Simulation summary

Calculations on ZnO (P63mc) with Sr on 6.25% of the Zn sites (2.6×10²¹ cm⁻³) (periodic array of neutral dopants, at the undoped r2SCAN lattice, no spin-orbit coupling) with DFT (r2SCAN) (remark: not checked against measurements) yield a ΔE$_V$ on doping (host-core aligned) of 0.056 eV, an unfolded spectral weight of the valence band maximum of 81 %, a Sr contribution to the valence band maximum of 0.4 %, a conduction-band shift ΔE$_c$ relative to the undoped crystal, aligned at the host cores of 0.166 eV, a spectral weight retained by the conduction band edge of 89 % and a Sr contribution to the conduction band minimum of 1.5 %.
With r2SCAN on r2SCAN+rVV10 geometries, we obtain for 2H-stacked WSe$_2$ (P63/mmc) in which vanadium substitutes for 2% of the tungsten atoms (impurity density 3.2×10²⁰ cm⁻³) (neutral dopants periodically arranged in the layered bulk, cell fixed to the undoped r2SCAN+rVV10 one, spin-orbit interaction omitted) (remark: not checked against measurements) a ΔE$_V$ on doping (host-core aligned) of 0.050 eV, an unfolded spectral weight of the valence band maximum of 96 %, a V contribution to the valence band maximum of 5.8 %, a conduction-band shift ΔE$_c$ relative to the undoped crystal, aligned at the host cores of 0.019 eV, a spectral weight retained by the conduction band edge of 99 % and a V contribution to the conduction band minimum of 1.7 %.
Calculations on In$_2$O$_3$:Ga (Ia-3, [Ga] = 9.5×10²⁰ cm⁻³, 3.12% of In sites) (ordered neutral dopants, site CN = 6 (O neighbors), undoped-host lattice (r2SCAN), site sym. -3, w/o SOC) with LAK on r2SCAN geometries (remark: not checked against measurements; another form is close in energy, and other methods may prefer it) yield a ΔE$_V$ on doping (host-core aligned) of 0.015 eV, an unfolded spectral weight of the valence band maximum of 98 %, a Ga contribution to the valence band maximum of 0.2 %, a conduction-band shift ΔE$_c$ relative to the undoped crystal, aligned at the host cores of -0.016 eV, a spectral weight retained by the conduction band edge of 100 % and a Ga contribution to the conduction band minimum of 1.7 %.
With r2SCAN on r2SCAN+rVV10 geometries, we obtain for 2H-stacked WS$_2$ (P63/mmc) in which phosphorus substitutes for 1% of the sulfur atoms (impurity density 3.7×10²⁰ cm⁻³) (neutral dopants periodically arranged in the layered bulk, cell fixed to the undoped r2SCAN+rVV10 one, spin-orbit interaction omitted) (remark: not checked against measurements) a ΔE$_V$ on doping (host-core aligned) of 0.052 eV, an unfolded spectral weight of the valence band maximum of 96 %, a P contribution to the valence band maximum of 2.0 %, a conduction-band shift ΔE$_c$ relative to the undoped crystal, aligned at the host cores of 0.015 eV, a spectral weight retained by the conduction band edge of 99 % and a P contribution to the conduction band minimum of 0.1 %.
With DFT (r2SCAN), we obtain for rhombohedral (R3m) InGaZnO$_4$ in which 4% of the In is replaced by Sn ([Sn] = 4.9×10²⁰ cm⁻³) (Ga/Zn layer-ordered crystal, periodic neutral dopants, pristine r2SCAN cell, no SOC) (remark: not checked against measurements) a ΔE$_V$ on doping (host-core aligned) of 0.002 eV, an unfolded spectral weight of the valence band maximum of 100 %, a Sn contribution to the valence band maximum of 0.0 %, a conduction-band shift ΔE$_c$ relative to the undoped crystal, aligned at the host cores of -0.052 eV, a spectral weight retained by the conduction band edge of 99 % and a Sn contribution to the conduction band minimum of 1.6 %.
With TASK on r2SCAN+rVV10 geometries, we obtain for 2H-WS2 (P63/mmc) with P on 6.25% of the S sites (2.3×10²¹ cm⁻³) (bulk layered crystal, periodic array of neutral dopants, at the undoped r2SCAN+rVV10 lattice, no spin-orbit coupling) (remark: not checked against measurements) a ΔE$_V$ on doping (host-core aligned) of 0.307 eV, an unfolded spectral weight of the valence band maximum of 87 %, a P contribution to the valence band maximum of 10 %, a conduction-band shift ΔE$_c$ relative to the undoped crystal, aligned at the host cores of 0.053 eV, a spectral weight retained by the conduction band edge of 92 % and a P contribution to the conduction band minimum of 0.6 %.
With TASK on r2SCAN geometries, we obtain for crystalline GaAs (F-43m) containing 6.25 Se_As impurities per hundred As sites (1.4×10²¹ cm⁻³) (periodic dopants in the neutral charge state, lattice vectors of the r2SCAN-relaxed undoped host, spin-orbit effects omitted) (remark: not checked against measurements) a ΔE$_V$ on doping (host-core aligned) of -0.139 eV, an unfolded spectral weight of the valence band maximum of 97 %, a Se contribution to the valence band maximum of 3.3 %, a conduction-band shift ΔE$_c$ relative to the undoped crystal, aligned at the host cores of -0.178 eV, a spectral weight retained by the conduction band edge of 97 % and a Se contribution to the conduction band minimum of 3.3 %.
With LAK on r2SCAN geometries, we obtain for heavily doped InAs (F-43m) with 3.12% substitution of In by C ([C] = 5.6×10²⁰ cm⁻³) (periodically arranged neutral impurities, cell dimensions from r2SCAN+rVV10 for the undoped crystal, no spin-orbit interaction) (remark: not checked against measurements; its carriers are neither clearly free nor bound) a ΔE$_V$ on doping (host-core aligned) of -0.022 eV, an unfolded spectral weight of the valence band maximum of 94 % and a C contribution to the valence band maximum of 0.4 %.
With HSE06 on r2SCAN geometries, we obtain for GaAs (F-43m) with Si on 6.25% of the As sites (1.4×10²¹ cm⁻³) (periodic array of neutral dopants, at the undoped r2SCAN lattice, no spin-orbit coupling) (remark: not checked against measurements) a ΔE$_V$ on doping (host-core aligned) of 0.182 eV, an unfolded spectral weight of the valence band maximum of 96 %, a Si contribution to the valence band maximum of 5.8 %, a conduction-band shift ΔE$_c$ relative to the undoped crystal, aligned at the host cores of 0.178 eV, a spectral weight retained by the conduction band edge of 96 % and a Si contribution to the conduction band minimum of 2.0 %.
With DFT (r2SCAN), we obtain for β-Ga$_2$O$_3$ (space group C2/m) doped with 9.5×10²⁰ cm⁻³ Si substituting for 2.5% of the Ga (periodically repeated neutral dopants, site with 4 O neighbors, r2SCAN lattice constants of the pristine host, no SOC) (remark: not checked against measurements) a ΔE$_V$ on doping (host-core aligned) of -0.026 eV, an unfolded spectral weight of the valence band maximum of 95 %, a Si contribution to the valence band maximum of 0.0 %, a conduction-band shift ΔE$_c$ relative to the undoped crystal, aligned at the host cores of -0.037 eV, a spectral weight retained by the conduction band edge of 99 % and a Si contribution to the conduction band minimum of 0.6 %.
With TASK on r2SCAN geometries, we obtain for crystalline SiGe (F-43m) containing 6.25 P_Si impurities per hundred Si sites (1.5×10²¹ cm⁻³) (ordered alloy, neutral dopants in a periodic supercell, undoped r2SCAN lattice parameters, without SOC) (remark: not checked against measurements) a ΔE$_V$ on doping (host-core aligned) of -0.113 eV, an unfolded spectral weight of the valence band maximum of 98 %, a P contribution to the valence band maximum of 2.8 %, a conduction-band shift ΔE$_c$ relative to the undoped crystal, aligned at the host cores of -0.131 eV, a spectral weight retained by the conduction band edge of 96 % and a P contribution to the conduction band minimum of 7.7 %.
With LAK on r2SCAN geometries, we obtain for ZnO (P63mc) with Nb on 2.08% of the Zn sites (8.8×10²⁰ cm⁻³) (periodic array of neutral dopants, at the undoped r2SCAN lattice, site symmetry m, no spin-orbit coupling) (remark: not checked against measurements; another form is close in energy, and other methods may prefer it) a ΔE$_V$ on doping (host-core aligned) of -0.017 eV, an unfolded spectral weight of the valence band maximum of 86 %, a Nb contribution to the valence band maximum of 0.1 %, a VBM exchange splitting ΔE$_{ex}$ (minority − majority) of 0.002 eV, a conduction-band shift ΔE$_c$ relative to the undoped crystal, aligned at the host cores of -0.015 eV and a spectral weight retained by the conduction band edge of 98 %.